First-principles data

According to LAK on r2SCAN geometries, an O atom (bonded to 3 In; to 4 In without the defect; 2.59 Å from the defect) at interstitial H (charge -1; as a hydroxyl; nearest metals Zn at 2.5 Å, In at 2.6 Å, In at 2.7 Å, In at 3.4 Å and In at 3.6 Å) in amorphous phase of In-Ga-Zn-O with 10:1:1 cation stoichiometry (remark: such values missed their lab check; a learned potential made the glass; it may ionize in a larger cell; metals trap two of the electrons, and in HSE06 such forms are almost never as stable as charge +1; includes a lasting rearrangement of the glass) has a ¹⁷O quadrupole coupling C_Q (eQV_zz/h) of 3.58 MHz.

At the r2SCAN ΔSCF on r2SCAN+rVV10 geometries level, a C atom (in C6H18N3Sn; bonded to 3 H and N; one of 6 alike) of reacted Sn(NMe2)4 (split into C6H18N3Sn (on Si) and C2H6N (on Si)) on pristine p(2×2)-reconstructed Si(100) with buckled dimers (coverage 0.85 per nm²) (remark: not checked against measurements; other products may be lower) shows a C 1s core-electron binding energy shift (ΔCEBE) relative to C attached to 3 H and one N in gaseous Sn(N(CH3)2)4 of -0.13 eV, an initial-state contribution to ΔEB(C 1s), referenced to the C site with one N and 3 H neighbors in Sn[N(CH3)2]4(g) of 1.68 eV and a final-state (screening) part of the C 1s shift (relative to C bonded to 3 H and N in gaseous Sn(NMe2)4) of -1.81 eV.

According to RPBE//r2SCAN+rVV10, the reaction Ni* + 2 Cl* + 2 HCOOH(g) → Ni vacancy + Ni(HCOO)2(g) + 2 HCl(g) at a top Ni atom (originally bonded to 5 Cl) on (10-14) facet of NiCl2 (1.44 nm² cell) (remark: r2SCAN+rVV10 missed its lab check on which materials etch; another spin state is close in energy) has an overall reaction energy per atom removed of 2.20 eV.

According to ωB97M-V/SMD//B3LYP-D4 with no outer waters, the aqueous conversion of [Cu(C4H4NO2)(H2O)] (linear, singlet, ligand bound by 1 amide N) to [Cu(C4H4NO2)(H2O)2] (T-shaped, singlet, ligand bound by 1 amide N) (balanced by liquid water; ligand, in any protonation state: succinimidate) (remark: not checked against measurements) has a change in standard Gibbs free energy at 25 °C of 4.6 kJ mol⁻¹.

At the r2SCAN+rVV10//rev-vdW-DF2 level, the surface reaction OH(ads) → H(ads) + O(ads) on hexagonal MoSi2(10-11) with Si termination (remark: the same calculation in rev-vdW-DF2 missed its lab check) shows an activation barrier relative to the adsorbed reactant of 1.02 eV.

According to RPBE, Cr3Si-type Mo3Si (remark: not checked against measurements) has a ρλ at constant λ of 9.81 ×10⁻¹⁶ Ω m².

At the HSE06 level, Zn_Ti in rutile TiO2 (P4_2/mnm) (remark: this charge state isn't settled) shows a nearest-neighbour Zn–O distance, charge state +2 of 1.90 Å, a Zn dopant offset from the lattice site at q = +2 of 0.29 Å, a nearest-neighbour Zn–O distance, charge state -2 of 2.07 Å and a Zn dopant offset from the lattice site at q = -2 of 0.01 Å.

At the r2SCAN level, Al (Fm-3m) (under a constant hydrostatic tension of 2 GPa, in shear on (111) along [11-2], other stresses relaxed, stress and strain counted from the hydrostatic state) shows a ΔH_strain at 1.4% shear strain of 0.4 meV per atom, a ΔH_strain at 3.5% shear strain of 2.2 meV per atom, a ΔH_strain at 7% shear strain of 8.6 meV per atom, a ΔH_strain at 10.5% shear strain of 18.4 meV per atom and a ΔH_strain at 14% shear strain of 30.1 meV per atom.